DFT results

Ni3Fe (R-3m), (11-20) surface, 4.9 Å film; PBEsol; surface energy per unit area 2.72 J/m2
FeCaSrBaO₆ (No. 216), neutral hydrogen in an interstitial position (Hᵢ), 30-atom cell, from the pure elements; r2SCAN; E_form -1.84 eV